- OPRhY (P4/nmm): LDA (remark: doubtful: it includes the strain energy of another functional's geometry) formation energy per atom -2.25 eV per atom
- CdLa4MgPt4 (C2/m): r²SCAN+SOC formation energy per atom -0.98 eV per atom